According to HSE06, cerium substituting for aluminum (Ce_Al) in InAl7N8 (space group No. 8) (an ordered alloy, on the 2a site with 4 N neighbours at a mean 1.91 Å) has a distance from the Ce atom to its nearest neighbour, N (charge +1) of 2.15 Å, a displacement of the Ce atom from the lattice site (charge +1) of 0.05 Å, a distance from the Ce atom to its nearest neighbour, N (charge 0) of 2.25 Å and a displacement of the Ce atom from the lattice site (charge 0) of 0.05 Å.